Calculated properties

According to HISS, the (010) surface of Ti2V2C3 in C2/m (7.5 Å film) has a N(E) within ~0.2 eV of E<sub>F</sub> of 0.276 states/eV per atom.
According to DFT (r2SCAN), a neutral N interstitial in Pt5CuP in P4/mmm (28-atom cell) has a largest displacement of a host atom of 0.686 Å.